1. trigonal V₂Re in P3̄m1: r²SCAN energy of the cheapest swap of two unlike atoms 0.32 eV
2. Cu5Au6 in Immm, (112) surface: RPBE surface energy 0.8 J/m2
3. hexagonal AcPt₂In in P6₃/mmc: the RPA on formation and cohesion (on r2SCAN's orbitals) cohesive energy by the RPA 5.25 eV per atom
4. CePdAs in P63/mmc: r²SCAN (remark: the magnetic order is undecided) magnetic moment 0.3 μB/atom
5. trigonal CdTc₂O₈ (cadmium pertechnetate) in P3̄m1, (0001) facet: band alignment in G0W0 (on r2SCAN's bands) ionisation energy by G0W0 10.35 eV, electron affinity by G0W0 at the most stable face 4.30 eV
6. orthorhombic Ca₃SbAs in Pmmn: r2SCAN+rVV10 density 3.55 g/cm³, energy above competing phases 6 meV/atom, cohesive energy 3.80 eV/atom
7. monoclinic GdICl₂ in C2/m: r2SCAN+rVV10 exfoliation energy 9.8 meV/Å², exfoliation energy without the dispersion term 1.76 meV/Å²
8. triclinic Sr₄Ca₃HgCo₄(PO₄)₈ in P1: r2SCAN+U volume 13 Å³/atom